With HISS, we obtain for rhenium at the titanium position (Re_Ti) in rutile TiO2 (P42/mnm, no. 136) (net spin 1 μB at charge +2 and 2 μB at charge +1, in a metastable form at charge +1) (remark: depends on the cell's size; the host also self-traps holes; such values missed their lab check) an Eem^vert (h⁺ capture, initial q = +1) of 1.48 eV and a vertical absorption energy for exciting a valence band electron to the defect at charge +2 of 3.45 eV.

Calculations on Ti at the coincidence boundary between Ir (111) and hexagonal wurtzite AlN (000-1) terminated by N (one solute atom per 0.77 nm², matched at 4:3 surface cells, rotated by 30°, AlN strained by 1% and 1%) with PBEsol (remark: the same calculation in r2SCAN missed its lab check; an idealized interface, with no sites tried inside the AlN; the fracture surfaces are metastable; includes a transfer of charge that parted faces wouldn't have) yield a ΔW_sep per solute atom (Rice-Wang), solute on the AlN fracture surface, negative for embrittlement of -2.71 eV.